Calculated properties

Task: estimate the PBE0-D3(BJ)/SMD//B3LYP-D4 result for the reaction in which H$_{2}$O$_{2}$ keeps its own O–O bond while splitting the Y–O bond of Y(OH)$_{2}$(H$_{2}$O)–OSi(OH)$_{3}$ (a cluster model of yttrium silicate) in water (microsolvated by 3 extra waters, 1 mol/L etchant, metal binds the entering ligand first) (remark: this method missed its lab check; the change with temperature is unreliable; the metal has fewer neighbors than in many solids, so may react far more easily than its film; the metal may hold too few waters; ωB97M-V's barriers on metals are below measured ones; forms with a further bridge, which can be much lower, were left out).
Answer: log10(k$_{Eyring}$/s⁻¹) per bond at 80 °C with 1 mol/L etchant 7.6

Task: estimate the DD-r2SCAN result for a Zn vacancy in zinc telluride (lowest-energy configuration for each charge state) (remark: the spin is unsure; not checked against measurements).
Answer: relaxation volume in charge state 0 0.1 Å3, lowest (most negative or least positive) strain derivative of the formation energy among defect orientations, (001) biaxial tension, q = 0 -33 meV/%, maximum dE_f/dε over defect orientations for biaxial tensile strain in the (001) plane, charge state 0 66 meV/%, strain sensitivity of the defect formation energy under [110] uniaxial tensile stress, signed minimum over orientations (q = 0) -17 meV/% and maximum ∂E$_{form}$/∂ε over orientations, uniaxial tension along [110] with lateral relaxation, charge state 0 63 meV/%

Task: estimate the HSE06 on r2SCAN geometries result for an O atom (bonded to 3 Ga; to 2 Ga and 1 Zn without the defect; 2.90 Å from the defect) at an O vacancy holding one H (charge +1; as H on metal; the missing O was bonded to 3 Ga; nearest metals Ga at 1.6 Å, Ga at 2.2 Å, Ga at 2.7 Å, Zn at 3.2 Å and Ga at 3.5 Å) in Ga-Zn-O in the amorphous phase (Ga:Zn at. ratio 2:1) (remark: such values missed their lab check; a learned potential made the glass).
Answer: electric quadrupole coupling constant C_Q of the O-17 nucleus 5.44 MHz

Q: What does RPBE//r2SCAN+rVV10 give for the removal of one surface atom as GeF2(g) on Ge(100)-(2×1):H (one H on each dimer atom) after adsorbing 2.3 HF per nm² (1.28 nm² supercell) (remark: not checked against measurements; a rebuilt layer, which a real surface needn't reach; an upper bound)?
A: The ΔE$_{removal}$ at the most favorable site found, with any ligands drawn from the surface is 0.48 eV.

Task: estimate the G0W0@ωB97X-D3(BJ)//ωB97X-D3(BJ) result for gaseous ZrCl3(NEt2) (name: trichloro(diethylamido)zirconium) (remark: not checked against measurements).
Answer: IE of occupied level 1, numbered from the top with degenerate levels merged 9.4 eV, IE of occupied level 2, numbered from the top with degenerate levels merged 11.4 eV, IE of occupied level 3, numbered from the top with degenerate levels merged 11.4 eV, IE of occupied level 4, numbered from the top with degenerate levels merged 11.7 eV, IE of occupied level 5, numbered from the top with degenerate levels merged 12.2 eV and IE of occupied level 6, numbered from the top with degenerate levels merged 12.7 eV

Task: estimate the HISS result for Nb on the Zr site in monoclinic zirconia in P2$_{1}$/c (total magnetic moment 0 μB for q = +1 and 1 μB for q = 0) (remark: such values missed their lab check).
Answer: Franck–Condon energy E$_{FC}$ in final charge state +1, from the ground-state geometry of initial charge state 0 0.99 eV, Huang–Rhys factor for lattice relaxation after the charge-state change 0 → +1, evaluated in charge state +1 14, effective phonon frequency ħΩ for charge state +1 in the +1/0 configuration coordinate diagram 64 meV, Franck–Condon energy E$_{FC}$ in final charge state 0, from the ground-state geometry of initial charge state +1 1.01 eV, Huang–Rhys factor for lattice relaxation after the charge-state change +1 → 0, evaluated in charge state 0 15 and effective phonon frequency ħΩ for charge state 0 in the +1/0 configuration coordinate diagram 62 meV

Task: estimate the RPBE//rev-vdW-DF2 result for SiH$_{2}$Cl$_{2}$* dissociation into SiHCl$_{2}$* and H* on Si-terminated Mo$_{3}$Si(110) with 17.7 preadsorbed Mo atoms per nm² (supercell area of 1.35 nm²) (remark: not checked against measurements; an adsorbed state may be short-lived; it may split as it lands).
Answer: ΔE$_{rxn}$ (species adsorbed separately) -2.57 eV

Q: What does r2SCAN ΔSCF on r2SCAN+rVV10 geometries give for a C atom (in C5MoO5; bonded to O and Mo) of reacted Mo(CO)6 (split into C5MoO5 (on Cu) and CO (on Cu)) on bare Cu(100) (coverage 0.99 per nm²) (remark: not checked against measurements; other products may be lower)?
A: The initial-state part of the C 1s shift (relative to C bonded to O and Mo in gaseous hexacarbonylmolybdenum, after adding the adsorbate-free surface's work function) is -0.17 eV.

Task: estimate the RPBE result for grain boundary diffusion of La along the Σ5 (210)[001] symmetric tilt grain boundary in fcc Rh (remark: the same calculation in r2SCAN missed its lab check).
Answer: E$_{m}$ of the substitutional La–Rh vacancy pair along [001] 3.06 eV and E$_{m}$ of the substitutional La–Rh vacancy pair along [1-20] 3.71 eV

Task: estimate the RPBE//rev-vdW-DF2 result for CH$_{2}$CHCCH on the Si/Ti-terminated C54 TiSi$_{2}$(131) surface (a < b < c setting) (remark: the same calculation in rev-vdW-DF2 missed its lab check).
Answer: E$_{ads}$ (negative if bound) -2.25 eV and energy of formation from CH$_{4}$(g) and H$_{2}$(g) 4.87 eV

Task: estimate the HSE06 result for a silicon dangling bond back-bonded to three silicon atoms near the interface of HfO$_{2}$ with Si(001) (0.7 Å into the Si from interface 2, the lower (001) face of Si against HfO2, total charge 0, reaction: Si• + HF → Si-F + H) (remark: one path at one site in one model; the released atom ends up bonded, not free; the reactants have a lower arrangement; a carrier stays in the bands, so the reacting atoms have another charge; not checked against measurements).
Answer: energy of the final state relative to the initial state -0.87 eV

Q: What does TASK on r2SCAN geometries give for heavily bismuth-doped ZnO (P63mc, 2.78% of the zinc replaced, 1.2×10²¹ dopant atoms/cm³) (neutral dopants arranged periodically, fixed undoped r2SCAN cell, without spin-orbit interaction) (remark: not checked against measurements)?
A: The theoretical host E$_{g}$ without dopants is 2.069 eV.

Q: What does B2GP-PLYP-D3(BJ)//ωB97X-D3(BJ) give for gaseous MnCp(CO)(N2) (name: carbonyl(cyclopentadienyl)(dinitrogen)manganese) (remark: not checked against measurements; spin-contaminated)?
A: The negative-ion vertical detachment energy is 0.68 eV.

Task: estimate the RPBE result for C on S's site next to a vacancy of S in 2H-WS2 in P63/mmc (2H polytype, at the measured lattice, charge -1, Cs but nearly C3v symmetry, local vibrational mode: the 3rd highest of 3).
Answer: harmonic vibrational wavenumber 557 cm^-1

Q: What does r2SCAN molecular dynamics give for the recoil ejection of HfF from the surface of hydroxylated monoclinic HfO2(-111), with 2.3 terminal OH and 2.3 bridging OH per nm², then modified (OH replaced by F: 4.6 per nm²) (kick along the outward normal to the group HfF as a whole with ligands that it shared with its neighbours, which has 5 Hf-O, 1 Hf-F and 1 F-Hf bonds to the surface and whose Hf lies 1.19 Å below the highest atom, 1.31 nm² cell at 0 K) (remark: not checked against measurements; may be off, as the trajectory didn't conserve energy well; it passes close to another atom; a weaker kick sends it skimming sideways, and might free it in the end; the threshold for a recoil of one of its atoms alone could be quite different)?
A: The recoil ejection threshold for Hf leaving as HfF$_{2}$O is 18.7 eV.

Q: What does RPBE on r2SCAN geometries give for Li on the Ti site in titanium diboride in P6/mmm (element-rich limits at μ$_{i}$ = μ$_{i}$(pure element) or where a vacancy formation energy reaches zero, other compounds neglected) (remark: not checked against measurements; may not be converged with the cell's size)?
A: The Li impurity formation energy in the Ti-rich limit, referenced to bulk Li is 2.98 eV and the Li impurity formation energy in the B-rich limit, referenced to bulk Li is -0.13 eV.

Q: What does r2SCAN on HSE06 geometries give for Re on the Ti site in antiferrodistortive strontium titanate (charge +2, spin 1/2, about C1 symmetry, nucleus: O with 1 Re at 1.95 Å, 1 Ti at 2.02 Å and 2 Sr at 2.72 to 2.74 Å, 1.95 Å from the atom with the most spin) (remark: some of the distortion may be the host's own; in a test radical the isotropic part was over 25% off the all-electron value)?
A: The isotropic ¹⁷O HFCC is -7.05 MHz and the axial component of the ¹⁷O hyperfine tensor, (A∥ − A$_{iso}$)/2 is -9.64 MHz.

Task: estimate the PBEsol on r2SCAN geometries result for vacancy-assisted Os migration in niobium disilicide in P6$_{2}$22 (substitutional on the Nb site, paired with a Nb vacancy, chemical potentials limited by the elemental phases or spontaneous vacancy formation, competing compounds neglected) (remark: the same calculation in r2SCAN missed its lab check; an upper bound; diffusion in real samples may be far faster).
Answer: Nb-rich activation energy for diffusion via equilibrium vacancies 8.67 eV and Si-rich activation energy for diffusion via equilibrium vacancies 6.69 eV

Q: What does HSE06 on r2SCAN geometries give for an O atom (bonded to 1 In and 2 Zn; 2.90 Å from the defect) at an O vacancy with one H 2.6 Å away (charge -1; as H on metal; the missing O was bonded to 2 In and 1 Zn; the metals nearest to the vacant site are Zn at 1.7 Å, In at 1.7 Å, In at 1.9 Å, In at 3.2 Å and Zn at 3.7 Å) in In-Zn-O in the amorphous phase (In:Zn at. ratio 1:2) (remark: such values missed their lab check; a learned potential made the glass; metals trap two of the electrons, and in HSE06 such forms are almost never as stable as charge +1)?
A: The electric quadrupole coupling constant C_Q of the O-17 nucleus is 3.39 MHz.

Task: estimate the HSE06 result for Li on a lattice site in carbon in Fd-3m (total magnetic moment 2 μB for q = +1 and 3 μB for q = 0) (remark: the spin is unsure).
Answer: mass-weighted structural difference ΔQ = (Σ m$_{i}$ ΔR_i²)^½ between charge states +1 and 0 1.45 amu^½ Å and maximum ionic displacement between the +1 and 0 charge states 0.51 angstrom

Q: What does rev-vdW-DF2//r2SCAN+rVV10 give for the reaction O-H* + O-TiCl3* → (O)2TiCl2* + HCl (later ligand exchange; following O-H* + TiCl4 → O-TiCl3* + HCl; the grafted Ti is bonded to one O and two OH of the surface) on hydroxylated (0001) surface of α-Al$_{2}$O$_{3}$ with a bridging OH density of 15.3 nm⁻² (1.37 nm² supercell) (remark: not checked against measurements)?
A: The ΔE$_{r}$ at the best site identified, products at infinite separation is 1.02 eV.

Task: estimate the result of a mean-field microkinetic model on RPBE//rev-vdW-DF2 (worse than guessing on published processes) for thermal ALD of HfN on Hf/N-terminated HfN(100) from Hf(N(CH3)2)4, then (CH3)2NNH2 (doses: 10 Pa for 2 s then 100 Pa for 10 s, with 5 s purges) (remark: this model missed its lab check; the model lacks some of a nitride's states, so a lack of growth may be false; growth from the precursor alone may be false; the model has no sink for the precursor's carbon, so any that stays limits growth; saturation is unsure, as dense layers rebuild the surface; no growth of HfN; that may be false, as this functional puts deposition too far uphill).
Answer: net Hf GPC at 100 °C 0.00 atoms/nm², net N GPC at 100 °C 0.00 atoms/nm², net Hf GPC at 200 °C 0.00 atoms/nm², net N GPC at 200 °C 0.00 atoms/nm², net Hf GPC at 300 °C 0.00 atoms/nm² and net N GPC at 300 °C 0.00 atoms/nm²

Q: What does r2SCAN-D4/SMD//B3LYP-D4 give for the aqueous cleavage of the Al-O bond of AlF2(H2O)-OAl(OH)2(H2O) (a cluster model of Al2O3) by H2O2 (keeping its O-O bond) (3 further explicit waters, etchant at 1 mol/L, a path on which the metal first binds the new group) (remark: this method missed its lab check; includes the metal's uptake of water; the metal may hold too few waters; forms with a further bridge, which can be much lower, were left out)?
A: The free energy of the pre-reaction complex with respect to the isolated reactants at 25 °C is -45.6 kJ/mol, the ΔG(INT1) at 25 °C relative to separated reactants (scissile bond intact, incoming non-water ligand coordinated to the metal) is -39.8 kJ/mol, the ΔG(TS2, 2 H transfers) vs. separated reactants at 25 °C is -23.7 kJ/mol, the relative Gibbs energy ΔG of INT2 (bond uncleaved, incoming non-water group bound to the metal, 25 °C, separated reactants as zero) is -36.2 kJ/mol and the free energy of the third transition state (Al-O bond breaking) with respect to the isolated reactants at 25 °C is 10.0 kJ/mol.

Task: estimate the HSE06-D3(BJ)//r2SCAN+rVV10 with a ωB97M-V cluster correction result for the reaction O-H* + O-Ti(OEt)3* → (O)2Ti(OEt)2* + EtOH (later ligand exchange; following O-H* + Ti(OEt)4 → O-Ti(OEt)3* + EtOH; the grafted Ti is bonded to one O of the surface) on amorphous SiO$_{2}$ with a surface OH density of 4.1 nm⁻² (cell area 1.45 nm²) (remark: not checked against measurements; may be largely strain; one patch of a glass that a learned potential made).
Answer: reaction energy to the separated products 1.11 eV, reaction energy to the adsorbed products, before desorption 0.11 eV and desorption energy of the gaseous byproduct 1.00 eV